LAK gives θ-TaN (P-6m2) (remark: not checked against measurements) a (ρ₀λ)_a, constant mean free path of 241 ×10⁻¹⁶ Ω m², a ρλ along the c axis at constant λ of 515 ×10⁻¹⁶ Ω m² and an orientation-averaged ρ₀λ figure of merit in the constant-mean-free-path approximation of 293 ×10⁻¹⁶ Ω m².
hybrid DFT (HSE06) predicts that Ir2Si (Pnma) (r2SCAN-relaxed structure, b < a < c) has a (ρ₀λ)_a, constant mean free path of 16.2 ×10⁻¹⁶ Ω m², a ρλ along the b axis at constant λ of 15.9 ×10⁻¹⁶ Ω m², a ρλ along the c axis at constant λ of 28.3 ×10⁻¹⁶ Ω m² and a constant-mean-free-path ρλ (harmonic mean over the three principal axes) of 18.7 ×10⁻¹⁶ Ω m².
LAK predicts that B11 TiAu (cell and coordinates from the r²SCAN meta-GGA) has a (ρ₀λ)_a, constant mean free path of 11.2 ×10⁻¹⁶ Ω m², a ρλ along the c axis at constant λ of 27.3 ×10⁻¹⁶ Ω m² and a constant-mean-free-path ρλ (harmonic mean over the three principal axes) of 13.9 ×10⁻¹⁶ Ω m².
r2SCAN with spin–orbit coupling predicts that Y2AlGe3 (Pnma) (r2SCAN-relaxed structure, b < a < c) has a (ρ₀λ)_a, constant mean free path of 15.8 ×10⁻¹⁶ Ω m², a ρλ along the b axis at constant λ of 44.0 ×10⁻¹⁶ Ω m², a ρλ along the c axis at constant λ of 58.9 ×10⁻¹⁶ Ω m² and a constant-mean-free-path ρλ (harmonic mean over the three principal axes) of 29.1 ×10⁻¹⁶ Ω m².
LAK gives SnNb3S6 (P6322) (r2SCAN structure) a (ρ₀λ)_a, constant mean free path of 25.9 ×10⁻¹⁶ Ω m², a ρλ along the c axis at constant λ of 305 ×10⁻¹⁶ Ω m² and a constant-mean-free-path ρλ (harmonic mean over the three principal axes) of 37.3 ×10⁻¹⁶ Ω m².
LAK gives Al8Mo3 (C2/m) (remark: not checked against measurements; it has a gap in HSE06, so may be no metal) a (ρλ)_xx along a, constant mean free path of 411 ×10⁻¹⁶ Ω m², a product of resistivity and mean free path along the b axis, (ρλ)_yy, constant-λ model of 725 ×10⁻¹⁶ Ω m², a resistivity–mean-free-path product ρλ, zz, constant-λ approximation of 445 ×10⁻¹⁶ Ω m², a (ρλ)_xz, constant mean free path of -42.7 ×10⁻¹⁶ Ω m² and an orientation-averaged ρ₀λ figure of merit in the constant-mean-free-path approximation of 491 ×10⁻¹⁶ Ω m².
LAK predicts that ScAuSi (P-6m2) (cell and coordinates from the r²SCAN meta-GGA) has a (ρ₀λ)_a, constant mean free path of 107 ×10⁻¹⁶ Ω m², a ρλ along the c axis at constant λ of 120 ×10⁻¹⁶ Ω m² and a constant-mean-free-path ρλ (harmonic mean over the three principal axes) of 111 ×10⁻¹⁶ Ω m².
r2SCAN with spin–orbit coupling gives ZrAu3 (Pmmn) (with the a axis shorter than b) (remark: not checked against measurements) a (ρ₀λ)_a, constant mean free path of 19.0 ×10⁻¹⁶ Ω m², a ρλ along the b axis at constant λ of 10.4 ×10⁻¹⁶ Ω m², a ρλ along the c axis at constant λ of 20.9 ×10⁻¹⁶ Ω m² and an orientation-averaged ρ₀λ figure of merit in the constant-mean-free-path approximation of 15.2 ×10⁻¹⁶ Ω m².
LAK gives 1T-Ta2CS2 (P-3m1) (cell and coordinates from the r²SCAN meta-GGA) (remark: without dispersion, so weakly bound layers or chains may lie too far apart) a (ρ₀λ)_a, constant mean free path of 13.5 ×10⁻¹⁶ Ω m², a ρλ along the c axis at constant λ of 524 ×10⁻¹⁶ Ω m² and a constant-mean-free-path ρλ (harmonic mean over the three principal axes) of 19.9 ×10⁻¹⁶ Ω m².
hybrid DFT (HSE06) predicts that LaIr3B2 (P6/mmm) (cell and coordinates from the r²SCAN meta-GGA) has a (ρ₀λ)_a, constant mean free path of 27.0 ×10⁻¹⁶ Ω m², a ρλ along the c axis at constant λ of 16.6 ×10⁻¹⁶ Ω m² and a constant-mean-free-path ρλ (harmonic mean over the three principal axes) of 22.3 ×10⁻¹⁶ Ω m².
r2SCAN with spin–orbit coupling predicts that Li2PdIn (F-43m) (cell and coordinates from the r²SCAN meta-GGA) has a ρ₀λ product (constant mean free path approximation) of 9.08 ×10⁻¹⁶ Ω m².
LAK gives L10 PdZn (P4/mmm) (remark: not checked against measurements) a (ρ₀λ)_a, constant mean free path of 14.4 ×10⁻¹⁶ Ω m², a ρλ along the c axis at constant λ of 7.34 ×10⁻¹⁶ Ω m² and an orientation-averaged ρ₀λ figure of merit in the constant-mean-free-path approximation of 10.9 ×10⁻¹⁶ Ω m².
DFT (r2SCAN) predicts that HfOsP (P-62m) (r2SCAN structure) has a (ρ₀λ)_a, constant mean free path of 30.5 ×10⁻¹⁶ Ω m², a ρλ along the c axis at constant λ of 8.13 ×10⁻¹⁶ Ω m² and a constant-mean-free-path ρλ (harmonic mean over the three principal axes) of 15.9 ×10⁻¹⁶ Ω m².
LAK predicts that CaRh2Si2 (I4/mmm) (cell and coordinates from the r²SCAN meta-GGA) has a (ρ₀λ)_a, constant mean free path of 19.1 ×10⁻¹⁶ Ω m², a ρλ along the c axis at constant λ of 13.1 ×10⁻¹⁶ Ω m² and a constant-mean-free-path ρλ (harmonic mean over the three principal axes) of 16.6 ×10⁻¹⁶ Ω m².
TASK predicts that SrCu2Ga (R-3m) (remark: not checked against measurements) has a (ρ₀λ)_a, constant mean free path of 8.91 ×10⁻¹⁶ Ω m², a ρλ along the c axis at constant λ of 87.5 ×10⁻¹⁶ Ω m² and an orientation-averaged ρ₀λ figure of merit in the constant-mean-free-path approximation of 12.7 ×10⁻¹⁶ Ω m².
hybrid DFT (HSE06) predicts that Lu4B3C4 (P-1) (r²SCAN geometry, a < b < c setting) has a constant-mean-free-path ρλ (harmonic mean over the three principal axes) of 26.3 ×10⁻¹⁶ Ω m².
hybrid DFT (HSE06) predicts that LaNiBN (P4/nmm) (cell and coordinates from the r²SCAN meta-GGA) has a (ρ₀λ)_a, constant mean free path of 11.1 ×10⁻¹⁶ Ω m², a ρλ along the c axis at constant λ of 24.7 ×10⁻¹⁶ Ω m² and a constant-mean-free-path ρλ (harmonic mean over the three principal axes) of 13.6 ×10⁻¹⁶ Ω m².
hybrid DFT (HSE06) gives CaPt2Ge2 (P4/nmm) (r2SCAN structure) a (ρ₀λ)_a, constant mean free path of 9.88 ×10⁻¹⁶ Ω m², a ρλ along the c axis at constant λ of 51.8 ×10⁻¹⁶ Ω m² and a constant-mean-free-path ρλ (harmonic mean over the three principal axes) of 13.5 ×10⁻¹⁶ Ω m².
LAK predicts that Ru2B3 (P63/mmc) (cell and coordinates from the r²SCAN meta-GGA) has a (ρ₀λ)_a, constant mean free path of 13.2 ×10⁻¹⁶ Ω m², a ρλ along the c axis at constant λ of 19.3 ×10⁻¹⁶ Ω m² and a constant-mean-free-path ρλ (harmonic mean over the three principal axes) of 14.8 ×10⁻¹⁶ Ω m².
r2SCAN with spin–orbit coupling predicts that Nb2PdS6 (C2/m) (r²SCAN geometry, b < c < a setting) (remark: without dispersion, so weakly bound layers or chains may lie too far apart; it has a gap, or nearly one, in some functional, so may be no metal) has a constant-mean-free-path ρλ (harmonic mean over the three principal axes) of 78.9 ×10⁻¹⁶ Ω m².
hybrid DFT (HSE06) gives Ni2GeP (Pbcm) (r2SCAN structure, axes c < b < a) a (ρ₀λ)_a, constant mean free path of 13.2 ×10⁻¹⁶ Ω m², a ρλ along the b axis at constant λ of 9.58 ×10⁻¹⁶ Ω m², a ρλ along the c axis at constant λ of 9.83 ×10⁻¹⁶ Ω m² and a constant-mean-free-path ρλ (harmonic mean over the three principal axes) of 10.7 ×10⁻¹⁶ Ω m².
DFT (r2SCAN) gives Ba3Al5 (P63/mmc) (r2SCAN structure) a (ρ₀λ)_a, constant mean free path of 40.7 ×10⁻¹⁶ Ω m², a ρλ along the c axis at constant λ of 25.5 ×10⁻¹⁶ Ω m² and a constant-mean-free-path ρλ (harmonic mean over the three principal axes) of 34.0 ×10⁻¹⁶ Ω m².
RPBE predicts that Ta2N (P-3m1) (remark: not checked against measurements) has a (ρ₀λ)_a, constant mean free path of 11.8 ×10⁻¹⁶ Ω m², a ρλ along the c axis at constant λ of 8.05 ×10⁻¹⁶ Ω m² and an orientation-averaged ρ₀λ figure of merit in the constant-mean-free-path approximation of 10.2 ×10⁻¹⁶ Ω m².
hybrid DFT (HSE06) predicts that CaAu2Ge2 (I4/mmm) (r2SCAN structure) has a (ρ₀λ)_a, constant mean free path of 17.3 ×10⁻¹⁶ Ω m², a ρλ along the c axis at constant λ of 10.8 ×10⁻¹⁶ Ω m² and a constant-mean-free-path ρλ (harmonic mean over the three principal axes) of 14.4 ×10⁻¹⁶ Ω m².
r2SCAN with spin–orbit coupling gives Hf5Sn3 (P63/mcm) (r2SCAN structure) a (ρ₀λ)_a, constant mean free path of 37.8 ×10⁻¹⁶ Ω m², a ρλ along the c axis at constant λ of 18.3 ×10⁻¹⁶ Ω m² and a constant-mean-free-path ρλ (harmonic mean over the three principal axes) of 27.9 ×10⁻¹⁶ Ω m².
hybrid DFT (HSE06) gives YPb3 (Pm-3m) (cell and coordinates from the r²SCAN meta-GGA) a ρ₀λ product (constant mean free path approximation) of 10.0 ×10⁻¹⁶ Ω m².
DFT (r2SCAN) gives Mg3Ir (P63/mmc) (cell and coordinates from the r²SCAN meta-GGA) a (ρ₀λ)_a, constant mean free path of 16.5 ×10⁻¹⁶ Ω m², a ρλ along the c axis at constant λ of 13.4 ×10⁻¹⁶ Ω m² and a constant-mean-free-path ρλ (harmonic mean over the three principal axes) of 15.3 ×10⁻¹⁶ Ω m².
r2SCAN with spin–orbit coupling predicts that CoAs2 (Pnnm) (r2SCAN structure, axes c < a < b) has a (ρ₀λ)_a, constant mean free path of 47.7 ×10⁻¹⁶ Ω m², a ρλ along the b axis at constant λ of 48.8 ×10⁻¹⁶ Ω m², a ρλ along the c axis at constant λ of 11.4 ×10⁻¹⁶ Ω m² and a constant-mean-free-path ρλ (harmonic mean over the three principal axes) of 23.2 ×10⁻¹⁶ Ω m².
DFT (r2SCAN) predicts that LiCaSn (P-6m2) (cell and coordinates from the r²SCAN meta-GGA) has a (ρ₀λ)_a, constant mean free path of 31.7 ×10⁻¹⁶ Ω m², a ρλ along the c axis at constant λ of 45.1 ×10⁻¹⁶ Ω m² and a constant-mean-free-path ρλ (harmonic mean over the three principal axes) of 35.1 ×10⁻¹⁶ Ω m².
DFT (PBEsol) gives LaRu2Si2 (I4/mmm) (r2SCAN structure) a (ρ₀λ)_a, constant mean free path of 25.0 ×10⁻¹⁶ Ω m², a ρλ along the c axis at constant λ of 9.67 ×10⁻¹⁶ Ω m² and a constant-mean-free-path ρλ (harmonic mean over the three principal axes) of 16.4 ×10⁻¹⁶ Ω m².
LAK predicts that Y2Ni2Sn (Immm) (r2SCAN structure, axes a < b < c) has a (ρ₀λ)_a, constant mean free path of 12.7 ×10⁻¹⁶ Ω m², a ρλ along the b axis at constant λ of 24.0 ×10⁻¹⁶ Ω m², a ρλ along the c axis at constant λ of 13.3 ×10⁻¹⁶ Ω m² and a constant-mean-free-path ρλ (harmonic mean over the three principal axes) of 15.3 ×10⁻¹⁶ Ω m².
hybrid DFT (HSE06) gives Pb (Fm-3m) (cell and coordinates from the r²SCAN meta-GGA) a ρ₀λ product (constant mean free path approximation) of 8.16 ×10⁻¹⁶ Ω m².